## Sr<sub>4</sub>Ge<sub>3</sub>N<sub>2</sub> (space group P2<sub>1</sub>/m)
r2SCAN+rVV10 results
bulk elastic modulus: 54 GPa